Simulation summary

According to r2SCAN, CsV2O4(IO3)3 (space group Ima2) has a calculated smallest same-k valence-to-conduction gap with SOC of 1.78 eV.
At the r2SCAN level, AcAgF4 (space group P4/mmm) shows a 4d orbital population per Ag atom (occupied states) of 10, a centroid of the occupied Ag 4d PDOS (E_VBM = 0) of -0.45 eV, a 6d orbital population per Ac atom (occupied states) of 0.8, a centroid of the occupied Ac 6d PDOS (E_VBM = 0) of -4.12 eV, a 5f orbital population per Ac atom (occupied states) of 0.4 and a centroid of the occupied Ac 5f PDOS (E_VBM = 0) of -3.54 eV.
At the r2SCAN level, Sr3BiRhO6 (space group R-3c) shows an elastic constant C11 of 170 GPa, an elastic constant C12 of 76.3 GPa, an elastic constant C13 of 74.7 GPa, an elastic constant C33 of 242 GPa, an elastic constant C44 of 63.1 GPa and an elastic constant C14 of 7.7 GPa.
At the r2SCAN level, Hf4CoN2 (space group Cmcm) shows a g(E_F) of 0.37 per eV per atom.